formula & case & method & remark & vertical absorption energy for exciting an electron from the defect at charge -3 to the conduction band [eV] \\
\hline
rutile (TiO$_2$) & Ti monovacancy, N↑ − N↓ equivalent to 0 μB at q = -2 and 1 μB at q = -3, higher-lying local minimum at q = -3 & HISS & one charge is never the lowest (negative U); depends on the cell's size; such values missed their lab check & 1.94 \\